Computed values

* PdMnTl2F6 (P4/mmm): r2SCAN+U formation energy -2.14 eV per atom
* Si (Ibam): PBE net magnetic moment 0.00 μB per atom
* V2KF5 (Imm2): r2SCAN+U largest altermagnetic splitting 0.06 eV, mean altermagnetic splitting 0.006 eV, lead of the best altermagnetic order over the best other 3.9 meV per magnetic atom
* Ba5Bi2O9(O2) (Amm2): r2SCAN theoretical band gap 1.72 eV